Simulation summary

Within r2SCAN, a single interstitial W atom in a-SiO2 (0 charge state, average over supercells) (remark: not checked against measurements; a learned potential made the glass; an electronic state is unsure; a lower path may be missing) is found to have a diffusion barrier for 10 Å of travel starting at the global-minimum site of 2.99 eV.

migration of the O atom deeper into Al3Ta at its Al-terminated (110) surface (most weakly bound atom of a 4.3 atoms/nm² O adlayer (3 per cell), the rest remaining adsorbed, from its most stable subsurface site within 2.15 Å of the surface to its most stable site at a depth of 2.15–5 Å) was studied in rev-vdW-DF2 (remark: not checked against measurements; not the effective barrier, as the route passes a lower minimum that would trap the atom), where its energy of the saddle point relative to the starting site, without zero-point energy equals 1.08 eV.